First-principles data

| formula | space group | case | theory | remark | result |
|---|---|---|---|---|---|
| MgMn₃SeTe₃ | Amm2 | in the MgZn₃SeTe₃ lattice | GGA-PBEsol | - | near-Fermi-level density of states (DOS, window half-width ≈ 0.2 eV) 0.474 states/eV per atom; spin polarization P close to the Fermi level -62.41 %; maximum local spin moment 4.164 Bohr magnetons |
| Sc₂InS | R3m | - | mBEEF | - | near-Fermi-level density of states (DOS, window half-width ≈ 0.2 eV) 0.540 states/eV per atom; mean magnitude of the group velocity on the Fermi surface 3.697 10⁵ m/s |
| La₄Ag₂PbGa | R3̄m | - | GGA-PBEsol | - | near-Fermi-level density of states (DOS, window half-width ≈ 0.2 eV) 0.982 states/eV per atom |
| Ti5Rh4Al | P4/mmm | - | HSE | - | near-Fermi-level density of states (DOS, window half-width ≈ 0.2 eV) 0.773 states/eV per atom |
| Sr₂TaO₄ | I4/mmm | +1.5% uniaxial strain parallel to [100] | r²SCAN | - | near-Fermi-level density of states (DOS, window half-width ≈ 0.2 eV) 0.349 states/eV per atom; strain energy 2.543 meV per atom; longitudinal stress in uniaxial tension (+) or compression (−) 3.829 GPa |
| AgMnF₃ | Pm3̄m | in the AgZnF₃ lattice | MGGAC | - | near-Fermi-level density of states (DOS, window half-width ≈ 0.2 eV) 0.180 states/eV per atom; spin polarization P close to the Fermi level 75.24 %; maximum local spin moment 4.510 Bohr magnetons |
| hcp V | P6₃/mmc | - | SCAN | - | near-Fermi-level density of states (DOS, window half-width ≈ 0.2 eV) 1.733 states/eV per atom; mean magnitude of the group velocity on the Fermi surface 3.070 10⁵ m/s |
| AuIn₃Bi₃ | I4mm | - | LDA | doubtful | near-Fermi-level density of states (DOS, window half-width ≈ 0.2 eV) 0.446 states/eV per atom |
| IrMn₃Ag₂ | Pm | - | GAM | - | near-Fermi-level density of states (DOS, window half-width ≈ 0.2 eV) 0.604 states/eV per atom; spin polarization P close to the Fermi level -27.67 %; maximum local spin moment 3.931 Bohr magnetons |
| Cu₂SnGeO₆ | Pmm2 | - | r2SCAN+D3(BJ) | - | near-Fermi-level density of states (DOS, window half-width ≈ 0.2 eV) 0.452 states/eV per atom |
| Ti₆O | P3̄1m | +1% uniaxial strain parallel to [0001] | r²SCAN | - | near-Fermi-level density of states (DOS, window half-width ≈ 0.2 eV) 0.705 states/eV per atom; strain energy 1.287 meV per atom; longitudinal stress in uniaxial tension (+) or compression (−) 2.472 GPa |
| Zr₃AlO | Cmcm | +1.5% equibiaxial strain in (001) | HSE12 | - | near-Fermi-level density of states (DOS, window half-width ≈ 0.2 eV) 0.375 states/eV per atom; strain energy 6.189 meV per atom; direction-averaged in-plane stress σip (positive for tension) 3.800 GPa |